Computed values

[DFT (r2SCAN)] β-Na2S2: mean Bader charge (Na) = 0.86 e, mean Bader charge (S) = -0.86 e
[DFT (r2SCAN)] RbNa2MnH6 [P21/c]: electron density of states mass = 1.8 m_e, effective density of conduction states at 300 K = 5.8e+19 per cm³, distance to the next conduction band of its spin = 0.01 eV, hole mass = 17 m_e, hole density of states mass = 11 m_e, effective density of valence states at 300 K = 9.2e+20 per cm³
[r²SCAN+U] YCoW2O8 [P2]: log moment slope with log volume = 0.11, hydrostatic bulk modulus = 123 GPa
[hybrid DFT (HSE06)] ordered Cs0.5Na0.5Br [P4/nmm]: computed band gap = 5.33 eV
[DFT (r2SCAN)] Sc2MgGa [Fm-3m]: states at the Fermi level = 0.65 per eV per atom
[DFT (r2SCAN)] Zr2FeCo [P4/mmm]: mean Bader basin volume (Zr) = 14.4 Å³, mean Bader basin volume (Fe) = 18.2 Å³, mean Bader basin volume (Co) = 18.6 Å³
[r²SCAN+rVV10] C22H30N4O6 [P-1]: elastic constant (C24) = 2.9 GPa, elastic constant (C25) = -6.1 GPa, elastic constant (C26) = -1.6 GPa, elastic constant (C34) = 0.8 GPa, elastic constant (C35) = -1.1 GPa, elastic constant (C36) = -0.8 GPa
[DFT (r2SCAN)] Ca4CrN4 [P-1]: elastic constant (C44) = 47.9 GPa, elastic constant (C55) = 48.0 GPa, elastic constant (C66) = 59.8 GPa, elastic constant (C14) = -5.5 GPa, elastic constant (C15) = 11.2 GPa, elastic constant (C16) = -6.4 GPa
[r²SCAN+rVV10] C35H24Cu2N2O14 [P-1]: net moment = 0.00 μB/atom
[DFT (r2SCAN)] AuGe13Si17P [P1]: nearest neighbours (Si–P) = 2.30 Å, nearest neighbours (Si–Si) = 2.32 Å, nearest neighbours (Ge–P) = 2.35 Å, nearest neighbours (Ge–Si) = 2.35 Å, nearest neighbours (Au–Si) = 2.38 Å
[DFT (r2SCAN)] TiPd5In4 [P4/mmm]: resistivity times mean free path along worst axis = 57.1 ×10⁻¹⁶ Ω m²
[r²SCAN+rVV10] ordered TlI0.5Cl0.5 [R3m]: mean electron mass = 0.54 m_e
[DFT (r2SCAN)] Sr2Mg3In4Al [P-4m2]: colour CIELAB (L*) = 80, colour CIELAB (a*) = -4, colour CIELAB (b*) = -6, colour CIELAB (C*) = 7
[DFT (r2SCAN)] Y3NiRh2 [P4/mmm]: interband ε2 (0.5 eV) = 77, interband ε2 (0.75 eV) = 47, interband ε2 (1 eV) = 28, interband ε2 (1.25 eV) = 18, interband ε2 (1.5 eV) = 13, interband ε2 (2 eV) = 8.8
[DFT (r2SCAN)] Sc3N2S [P63/mmc]: colour CIELAB (L*) = 53, colour CIELAB (a*) = 17, colour CIELAB (b*) = 5, colour CIELAB (C*) = 18
[r²SCAN+rVV10] HgI3 [C2]: elastic constant (C46) = -1.1 GPa
[r²SCAN+rVV10] C14H40Si6 [P-1]: electron density of states mass = 0.71 m_e, effective density of conduction states at 300 K = 1.5e+19 per cm³, distance to the next conduction band = 0.82 eV, hole mass = 4.5 m_e, hole density of states mass = 6.0 m_e, effective density of valence states at 300 K = 3.7e+20 per cm³
[DFT (r2SCAN)] Ag2Zn3 [I4/mmm]: resistivity times mean free path along worst axis = 10.3 ×10⁻¹⁶ Ω m²
[DFT (r2SCAN)] NbV6W2 [P-1]: nearest neighbours (V–V) = 2.57 Å, nearest neighbours (V–W) = 2.61 Å, nearest neighbours (Nb–V) = 2.65 Å
[r²SCAN+rVV10] YOI [P4/nmm]: distance to the next valence band = 0.00 eV
[DFT (r2SCAN)] Hf4Co3Ir [R-3m]: volume = 16.4 Å³/atom
[DFT (r2SCAN)] V3Fe4 [R-3]: net moment = 0.66 μB/atom
[hybrid DFT (HSE06)] C10H17NO5S [P-1]: computed band gap = 6.27 eV
[DFT (r2SCAN)] Ba2SrMg2In2 [R-3m]: width of hyperbolic range = 0.00 eV, mean interband ε2 from 800 to 2500 nm = 32